{"compound": "Xe (111) on Ge2Sb2Te5 (0001)", "method": "r2SCAN+rVV10 with HSE06 band edges", "valence band lineup (Xe measured from Ge2Sb2Te5) [eV]": -3.41, "conduction band lineup (Xe measured from Ge2Sb2Te5) [eV]": 3.23}
{"compound": "vertical Sb2Te2Se/MoO3 heterostructure of monolayers", "method": "HSE06 with r2SCAN's spin-orbit shift", "remark": "unreliable, as it has next to no gap", "calculated bandgap of MoO3 [eV]": 3.04}
{"compound": "Sr-terminated SrHfO3 (101)–Ir (001) interface", "method": "r2SCAN+rVV10", "remark": "this method failed a lab check: a work of adhesion's change between two substrates", "separation work [J m⁻²]": 1.47, "work of adhesion (capped at twice the metal surface energy) [J m⁻²]": 1.47, "contact angle (CA) [°]": 126}
{"compound": "RbI (110)/K3AuO (110) stack, fit 2", "method": "r2SCAN+rVV10", "ideal work of separation (W_sep) [J m⁻²]": 0.360, "shortest nearest-neighbour distance across the interface [Å]": 3.46, "dipole potential step across the interface [eV]": 0.474}
{"compound": "Lu (10-11)/MgWO4 (010) stack", "method": "r2SCAN+rVV10", "shortest nearest-neighbour distance across the interface [Å]": 2.07, "dipole potential step across the interface [eV]": -0.0267}
{"compound": "Mo (110)/Pd4S (100) stack, fit 2", "method": "r2SCAN+rVV10", "ideal work of separation (W_sep) [J m⁻²]": 4.75, "shortest nearest-neighbour distance across the interface [Å]": 2.54, "work function of Mo minus that of Pd4S [eV]": -0.287}
{"compound": "W2C (010)/Zn2PN3 (100) stack", "method": "r2SCAN+rVV10", "shortest nearest-neighbour distance across the interface [Å]": 2.09, "dipole potential step across the interface [eV]": 0.627}
{"compound": "a-BeO on top of GaN", "method": "r2SCAN with hybrid band edges", "remark": "a learned potential made the glass", "valence band lineup (GaN measured from BeO) [eV]": 2.05}
{"compound": "GdTaO4 (001)/NaCl (110) stack", "method": "r2SCAN+rVV10", "ideal work of separation (W_sep) [J m⁻²]": 0.754, "shortest nearest-neighbour distance across the interface [Å]": 2.22, "dipole potential step across the interface [eV]": 0.981}
{"compound": "In (001)/Nb2B3 (111) stack, fit 2", "method": "r2SCAN+rVV10", "ideal work of separation (W_sep) [J m⁻²]": 2.09, "shortest nearest-neighbour distance across the interface [Å]": 2.39, "work function of In minus that of Nb2B3 [eV]": -0.184}
{"compound": "Ti3Al (10-10)/Li3TaO4 (001) stack", "method": "r2SCAN+rVV10", "shortest nearest-neighbour distance across the interface [Å]": 1.91, "dipole potential step across the interface [eV]": 0.734}
{"compound": "FePt (100)/BaSe3 (101) stack", "method": "r2SCAN+rVV10", "remark": "this method failed a lab check: work of separation", "ideal work of separation (W_sep) [J m⁻²]": 1.66}
{"compound": "junction between AlAs0.875Sb0.125 and AlAs on AlAs(001)", "method": "HSE06+SOC", "conduction band lineup (AlAs measured from AlAs0.875Sb0.125) [eV]": 0.0488, "valence band lineup (AlAs0.875Sb0.125 measured from AlAs) [eV]": 0.297, "calculated bandgap of AlAs0.875Sb0.125 [eV]": 1.65, "calculated bandgap of AlAs [eV]": 1.99}
{"compound": "R-3m As(0001) on Pnma ZrPtGe(001)", "method": "r2SCAN+rVV10", "ideal work of separation (W_sep) [J m⁻²]": 1.33, "shortest nearest-neighbour distance across the interface [Å]": 2.41, "work function of As minus that of ZrPtGe [eV]": -0.0514}
{"compound": "Pmmn CuTe(001) on I-42d CuInTe2(001)", "method": "r2SCAN+rVV10", "shortest nearest-neighbour distance across the interface [Å]": 3.62, "dipole potential step across the interface [eV]": -0.208}
{"compound": "MgF2 (110)–Ir (001) interface", "method": "r2SCAN+rVV10", "remark": "this method failed a lab check: a work of adhesion's change between two substrates", "separation work [J m⁻²]": 0.670, "work of adhesion (capped at twice the metal surface energy) [J m⁻²]": 0.671, "contact angle (CA) [°]": 144}
{"compound": "Pnma BaCu2Se2(100) on R3m InSe(0001), fit 2", "method": "r2SCAN+rVV10", "ideal work of separation (W_sep) [J m⁻²]": 0.517, "shortest nearest-neighbour distance across the interface [Å]": 2.39, "dipole potential step across the interface [eV]": 0.222}
{"compound": "Cu2GeS3 (010)/InAs (110) stack", "method": "r2SCAN+rVV10", "ideal work of separation (W_sep) [J m⁻²]": 0.634, "shortest nearest-neighbour distance across the interface [Å]": 2.30, "dipole potential step across the interface [eV]": 0.885}
{"compound": "In (110)/TmTl (100) stack, fit 2", "method": "r2SCAN+rVV10", "ideal work of separation (W_sep) [J m⁻²]": 2.28, "shortest nearest-neighbour distance across the interface [Å]": 3.14, "work function of In minus that of TmTl [eV]": 0.617}
{"compound": "Ta (110)/monolayer PdSe2 junction", "method": "r2SCAN+rVV10 with HSE06 band edges", "remark": "the sheet didn't stay whole; this method failed a lab check: a barrier's change between two contacts, against spectra", "n-type SBH [eV]": 1.05, "p-type SBH [eV]": 1.19}
{"compound": "RbSmO2 (0001)/As2Te3 (001) stack", "method": "r2SCAN+rVV10", "ideal work of separation (W_sep) [J m⁻²]": 0.304, "shortest nearest-neighbour distance across the interface [Å]": 3.50, "dipole potential step across the interface [eV]": -2.72}
{"compound": "Ni3Sn4 (100)/BaH2 (100) Schottky contact", "method": "r2SCAN+rVV10 with HSE06 band edges", "remark": "this method failed a lab check: a barrier's change between two metals on one substrate", "n-type SBH [eV]": 1.21, "p-type SBH [eV]": 2.68}
{"compound": "Pm-3n Nb3Te(110) on Im-3m K(110)", "method": "r2SCAN+rVV10", "ideal work of separation (W_sep) [J m⁻²]": 1.03, "shortest nearest-neighbour distance across the interface [Å]": 3.62, "work function of Nb3Te minus that of K [eV]": 1.21}
{"compound": "LaSi/a-ZrO2", "method": "r2SCAN with HSE06 band edges", "remark": "a learned potential made the glass; doubtful", "p-type SBH [eV]": 4.37}
{"compound": "Fd-3m Y2Ti2O7(110) on Fd-3m Ca2Nb2O7(110)", "method": "r2SCAN+rVV10", "ideal work of separation (W_sep) [J m⁻²]": 2.84, "shortest nearest-neighbour distance across the interface [Å]": 1.92, "dipole potential step across the interface [eV]": -0.414}
{"compound": "ZrSiSe (001)/Cu3Al (001) stack", "method": "r2SCAN+rVV10", "ideal work of separation (W_sep) [J m⁻²]": 0.844, "shortest nearest-neighbour distance across the interface [Å]": 2.45, "work function of ZrSiSe minus that of Cu3Al [eV]": 0.140}
{"compound": "SrCl2 (111)/BaAgSb (0001) stack", "method": "r2SCAN+rVV10", "ideal work of separation (W_sep) [J m⁻²]": 0.381, "shortest nearest-neighbour distance across the interface [Å]": 3.17, "dipole potential step across the interface [eV]": 1.47}
{"compound": "C2/c VS4(010) on Fm-3m MgO(100)", "method": "r2SCAN+rVV10 with HSE06 band edges", "valence band lineup (VS4 measured from MgO) [eV]": 1.24, "conduction band lineup (VS4 measured from MgO) [eV]": -3.90}
{"compound": "Cr/ZnSe (110)", "method": "r2SCAN with HSE06 band edges", "remark": "this method failed a lab check: a barrier's change between two contacts on one III–V crystal; this method failed a lab check: a barrier's change between two nitrides or other such compounds on Si or Ge", "n-type SBH [eV]": 0.856, "p-type SBH [eV]": 1.43, "measured": "Cr on ZnSe: Schottky barrier for electrons 1.26 eV (Cr/Au contact, vapour-phase-grown ZnSe)"}
{"compound": "RbF (100)/CaS (100) stack", "method": "r2SCAN+rVV10", "ideal work of separation (W_sep) [J m⁻²]": 0.644, "shortest nearest-neighbour distance across the interface [Å]": 2.56, "dipole potential step across the interface [eV]": -2.70}
{"compound": "YP (100)/bcc W (100) stack", "method": "r2SCAN+rVV10", "ideal work of separation (W_sep) [J m⁻²]": 2.85, "shortest nearest-neighbour distance across the interface [Å]": 2.45, "work function of YP minus that of W [eV]": -0.449}
{"compound": "ScRh3 (100)/Sr2Nb5O9 (001) stack", "method": "r2SCAN+rVV10", "ideal work of separation (W_sep) [J m⁻²]": 2.21, "shortest nearest-neighbour distance across the interface [Å]": 2.32, "work function of ScRh3 minus that of Sr2Nb5O9 [eV]": 2.12}